Simulation summary

1. Cu2HgSiS3Se (Cm, No. 8), (010) surface plane, 7.8 Å thick: r²SCAN valence band maximum below the vacuum level 5.86 eV
2. Ag2CdP2S6 (C2/c), sheet, 2 layers: r2SCAN+D4 valence band maximum below the vacuum level 6.33 eV
3. LaSe2 (Immm), (100) surface, 8.6 Å film: SCAN valence band maximum below the vacuum level 4.89 eV
4. InGa2BAs4 (R3m, No. 160), (11-20) surface plane, 5.9 Å thick: HSE06 valence band maximum below the vacuum level 4.93 eV
5. Ra2TeF2 (I4/mmm, No. 139), (100) surface plane, 8.9 Å thick: GGA-PBEsol valence band maximum below the vacuum level 2.31 eV
6. Li2PbGeSe4 (I-42m, No. 121), (100) surface plane, 10.3 Å thick: WC valence band maximum below the vacuum level 5.62 eV
7. K2HOBr (P2_1/m, No. 11), (010) surface plane, 6.3 Å thick: LDA valence band maximum below the vacuum level 4.66 eV
8. SrI2 (R-3m, No. 166), free-standing 2D crystal, 2 monolayers: r2SCAN+D3(BJ) valence band maximum below the vacuum level 7.05 eV
9. HfZrTiS6 (Cm, No. 8), free-standing 2D crystal, 2 monolayers: rev-vdW-DF2 valence band maximum below the vacuum level 6.34 eV
10. InGa2As3 (C2221), (110) surface, 16.5 Å film: r²SCAN valence band maximum below the vacuum level 4.81 eV
11. CsRbCaCl4 (I4mm), (100) surface, 5.3 Å film: GGA-PBEsol valence band maximum below the vacuum level 6.42 eV
12. ScI3 (R-3, No. 148), free-standing 2D crystal, 4 monolayers: vdW-DF2 valence band maximum below the vacuum level 6.51 eV
13. K2LaO6At (Fm-3m, No. 225), (110) surface plane, 6.1 Å thick: GGA-PBEsol valence band maximum below the vacuum level 5.56 eV
14. Mn2NiO8 (P-3, No. 147), free-standing 2D crystal, 1 ML: LDA valence band maximum below the vacuum level 7.70 eV
15. Cs2SiH6 (P-3m1, No. 164), (11-20) surface plane, 5.7 Å thick: HISS+SOC valence band maximum below the vacuum level 4.34 eV
16. ScO2 (C2/m, No. 12), (010) surface plane, 10.1 Å thick: r²SCAN valence band maximum below the vacuum level 4.87 eV
17. BeHg4Te5, (010)-cut slab, ca. 9 Å thick, in the ordered crystal's own setting: HSE06 valence band maximum below the vacuum level 5.37 eV
18. SrHN (Pnma, No. 62), (010) surface plane, 9.7 Å thick: vdW-DF-cx valence band maximum below the vacuum level 2.95 eV
19. TeO2 (Ima2, No. 46), (010) surface plane, 13.1 Å thick: GGA-PBEsol valence band maximum below the vacuum level 6.66 eV
20. Pb2SnS3 (Pmmn, No. 59), (100) surface plane, 12.4 Å thick: HSE06 valence band maximum below the vacuum level 4.62 eV
21. RbHS (P2_1/m, No. 11), (010) surface plane, 15.1 Å thick: HSE12s valence band maximum below the vacuum level 5.37 eV
22. K2CdGeO4 (I-4, No. 82), (100) surface plane, 14.7 Å thick: vdW-DF2 valence band maximum below the vacuum level 6.02 eV
23. Mg2HgZnS4 (I-42m), (100) surface, 5.7 Å film: HSE06 valence band maximum below the vacuum level 6.48 eV
24. MgCdZn2O4 (I-4m2, No. 119), (100) surface plane, 11.1 Å thick: HSE06 valence band maximum below the vacuum level 5.21 eV
25. scheelite SrWO4 (I4_1/a, No. 88), (101) surface plane, 9.8 Å thick: r²SCAN valence band maximum below the vacuum level 6.06 eV
26. YAl3O6 (C2/c, No. 15), (100) surface plane, 9.6 Å thick: GGA-PBEsol valence band maximum below the vacuum level 5.13 eV
27. baryte (BaSO4), (001) surface plane, 10.7 Å thick: r2SCAN+D3(BJ) valence band maximum below the vacuum level 6.94 eV
28. Lu4Hf3O12 (P-1, No. 2), (010) surface plane, 12.1 Å thick: r²SCAN valence band maximum below the vacuum level 6.41 eV
29. BeCdSe2 (Pmc2_1, No. 26), (010) surface plane, 13.9 Å thick: HSE12s valence band maximum below the vacuum level 5.99 eV
30. AuBiO2 (P2_1/m, No. 11), (010) surface plane, 10.9 Å thick: r2SCAN+D3(BJ) valence band maximum below the vacuum level 5.14 eV
31. ScInSnF6 (P3, No. 143), free-standing 2D crystal, 2 monolayers: LDA (remark: doubtful) valence band maximum below the vacuum level 8.00 eV
32. HgBi2 (P-3m1, No. 164), (11-20) surface plane, 9.0 Å thick: LDA valence band maximum below the vacuum level 4.53 eV